First-principles data

A Bi-for-Zr substitution in orthorhombic O₃SrZr [#62] (sublattice concentration 1/8) was studied in DFT (PBEsol) (remark: doubtful), where its substitution energy E_sub equals 8.03 eV.

Within SG4, the (112̄0) face of rhombohedral BaRhZn₂ [#160] (4.4 Å thin film) (remark: doubtful: it includes the strain energy of another functional's geometry) is found to have a specific surface energy of 0.82 J/m2.